| crystal | space group | functional | result |
|---|---|---|---|
| BaCaAg₂As₂ (barium calcium silver arsenide) | No. 164 | r²SCAN+rVV10 | electron density-of-states effective mass 0.42 m0; effective conduction band density of states (300 K) 6.9e+18 cm⁻³; energy of the next conduction band above the lowest one 0.41 eV; m_h 0.17 m0; m*_DOS,h 0.33 m0; N_V (300 K) 4.8e+18 cm⁻³ |
| K5Pu3O12 | P-62m | r²SCAN+U | Pu-6d N(E_F) per eV per Pu atom 0.007; Pu-5f N(E_F) per eV per Pu atom 0.15; O-2p N(E_F) per eV per O atom 0.030 |
| NaCuPaSe₄ (sodium copper protactinium selenide) | No. 11 | r²SCAN | closest Cu–Se contact distance 2.35 Å; closest Pa–Se contact distance 2.74 Å; closest Na–Se contact distance 2.97 Å |
| Ba-Rh-Ir-Sn compound Ba₂RhIr₃Sn₄ | No. 115 | r²SCAN | Drude plasma frequency 3.28 eV; Fermi-surface rms average of v_F 3.86 ×10⁵ m/s; λ × ρ_0 19.1 ×10⁻¹⁶ Ω m²; ħω_p,min 1.66 eV; maximum plasma frequency 3.84 eV; ρ × λ (best axis) 13.9 ×10⁻¹⁶ Ω m² |
| La₂Ni₃Sb₄ (lanthanum nickel antimonide) | No. 115 | r²SCAN | La 5d orbital occupancy per atom 2.3; centre of gravity of the occupied La 5d states with respect to the Fermi energy -2.52 eV; La 4f orbital occupancy per atom 0.2; centre of gravity of the occupied La 4f states with respect to the Fermi energy -1.69 eV; Ni 3d orbital occupancy per atom 9.0; centre of gravity of the occupied Ni 3d states with respect to the Fermi energy -1.93 eV |
| CeMoBO₆ | No. 14 | r²SCAN+U | energy separation to the next valence band of the same spin 0.00 eV; energy offset to the valence-band maximum of the other spin channel 2.55 eV |
| RbYSi₂O₆ | No. 15 | r²SCAN | formation energy from the elements -3.13 eV atom⁻¹ |
| Zr₅Se₄ (zirconium selenide) | No. 87 | r²SCAN | modulus of rigidity 34.7 GPa; Young's modulus E 91.6 GPa; transverse contraction ratio 0.32; crystallographic density D_x 6.41 g/cm³; bulk modulus under hydrostatic loading 83.6 GPa; elastic anisotropy (universal index) 1.6 |
| AgPdBr₃ (silver palladium bromide) | No. 2 | r²SCAN+rVV10 shifted to the HSE06 gap | n(0) 2.32; electronic dielectric constant 5.38; optical constant n at 589 nm 2.58; birefringence Δn at long wavelengths 0.519; birefringence at 589 nm 0.764; direct-transition absorption onset at α = 1 × 10⁴ cm⁻¹ 2.37 eV |
| Y₃Ni₇P₄ (yttrium nickel phosphide) | No. 12 | r²SCAN | modulus of rigidity 83.7 GPa; Young's modulus E 212 GPa; transverse contraction ratio 0.26; crystallographic density D_x 6.81 g/cm³; bulk modulus under hydrostatic loading 149 GPa; elastic anisotropy (universal index) 0.18 |
| La-Y-Rh-Pd compound LaYRhPd | No. 38 | r²SCAN | free-carrier plasma energy without interband screening 3.96 eV; minimum unscreened plasma energy over polarizations 3.33 eV; lowest plasmon frequency 10.74 eV; solar absorptance at zero transmittance 45 %; T_vis of a 10 nm film 24 %; width of the hyperbolic region 0.00 eV |
| Fe-Pd-Au compound Fe₃Pd₆Au | No. 11 | r²SCAN | density of states at the Fermi level with spin-orbit coupling 0.51 per eV per atom |
| CuAsS₂ | No. 33 | HSE06 | calculated E_g 1.12 eV |
| La₈IrPt₃Te₄ (lanthanum iridium platinum telluride) | No. 166 | r²SCAN+rVV10 | bulk modulus B 65 GPa |
| Hf2SiAsTe2 | P-4m2 | r²SCAN+rVV10 | bulk modulus B 51 GPa |
| Mo5As4 | I4/m | r²SCAN | spectral reflectance R(λ) at 450 nm 49 %; spectral reflectance R(λ) at 550 nm 48 %; spectral reflectance R(λ) at 633 nm 50 %; spectral reflectance R(λ) at 650 nm 51 % |